{"compound": "monoclinic GeSi2Se6", "space_group": "C2/c, no. 15", "method": "r2SCAN+rVV10", "ρ [g/cm³]": 4.28, "decomposition energy ΔEd (compound minus competing phases) [meV/atom]": 54, "atomization energy per atom [eV/atom]": 3.70}
{"compound": "hexagonal PbHf3C2", "space_group": "P63/mmc, no. 194", "method": "r2SCAN meta-GGA", "ρ [g/cm³]": 13.20, "decomposition energy ΔEd (compound minus competing phases) [meV/atom]": -17, "atomization energy per atom [eV/atom]": 7.06, "total density of states (TDOS) at EF [per eV per atom]": 0.25}